When a C atom (bonded to 2 H, O and C) of intact adsorbed EtOH on Ru(0001)-(2×2) with 0.25 ML of O in hcp sites (surface concentration Γ = 0.99 nm⁻²) is calculated with PBEsol ΔSCF on r2SCAN+rVV10 geometries, the core-level C 1s binding energy (from the Fermi level, calibrated to one measured line) is 286.32 eV.
When the gas-phase abstraction Ru(cymene)(chd) + H → Ru(cyclo[C(C(CH3)2)CHCHC(CH3)CHCH])(chd) + H2 (chd: 1,3-cyclohexadiene, cymene: p-cymene) is calculated with ωB97X-D3(BJ), the reaction entropy at 298 K and 1 bar is 34.8 J/(mol K) and the zero-point contribution to the reaction enthalpy is -10.9 kJ/mol.